Computed values

compound, system, theory, remark, result
CHCC* → CHC* + C* on Ru(10-11), -, rev-vdW-DF2, not checked against measurements, reaction energy with each species adsorbed separately -0.85 eV
unpassivated Mo(110) surface, "reaction MoCl4* → MoCl3* + Cl* (further dissociation; following MoCl5 → MoCl4* + Cl*; the grafted Mo is bonded to four Mo of the surface), 1.12 nm² cell", RPBE//r2SCAN+rVV10, not checked against measurements, "ΔE_rxn, product at the best site found 0.22 eV"